Calculated properties

clean α-Al2O3(1-102), C atom (in C5H7O2; bonded to O and 2 C; one of 2 alike) of reacted acetylacetone (enol) (split into C5H7O2 (on Al) and H (on O)), θ = 0.82 nm⁻² by PBEsol ΔSCF on r²SCAN+rVV10 geometries (remark: other products may be lower; less sure, as electrons probably drifted into a level that the hole pulls down) => EB(C 1s) (adsorbate-free surface E_vac = 0, calibrated to one experimental line) 292.24 eV
fluorinated ZnO(10-10) surface of wurtzite, 11.9 F per nm², C atom (bonded to H and 2 C) of intact adsorbed hexafluoroacetylacetone (enol), θ = 0.75 nm⁻² by PBEsol ΔSCF on r²SCAN+rVV10 geometries (remark: its lab check passed, but had no case like this; the surface is metastable, as it has a lower form; at best metastable, as a reacted form is lower; a bond of the surface opens; less sure, as electrons probably drifted into a level that the hole pulls down) => EB(C 1s) (adsorbate-free surface E_vac = 0, calibrated to one experimental line) 291.81 eV
silanol-terminated SiO2 (α-cristobalite, (101) face) with 4.9 single ≡Si–OH sites per nm², C atom (in C9H17N2O3Zr; bonded to H, 2 C and Zr; C-C 1.42 to 1.49 Å, C-Zr 2.43 Å; one of 2 alike) of the adsorbed product of the step O-Zr(C5H5)(NMe2)2* + O3 → O-Zr(NMe2)2(C5H5O3)* (earlier: ZrCp(NMe2)3 binds at O-H and loses NMe2 as HNMe2), θ = 0.61 nm⁻² by r²SCAN ΔSCF on r²SCAN+rVV10 geometries (remark: its lab check passed, but had no case like this; the product may have lower forms) => EB(C 1s) (adsorbate-free surface E_vac = 0, calibrated to one experimental line) 289.85 eV
hydroxylated monoclinic HfO2(-111) surface (2.3 terminal OH/nm², 2.3 bridging OH/nm²), C atom (in C8H19HfO3; bonded to O and 3 C; one of 2 alike) of the adsorbed product of the step O-Hf(OtBu)3* + H2O → O-Hf(OH)(OtBu)2* + tBuOH (earlier: Hf(OtBu)4 binds at O-H and loses OtBu as tBuOH), θ = 0.76 nm⁻² by r²SCAN ΔSCF on r²SCAN+rVV10 geometries (remark: its lab check passed, but had no case like this; the product may have lower forms) => EB(C 1s) (adsorbate-free surface E_vac = 0, calibrated to one experimental line) 291.94 eV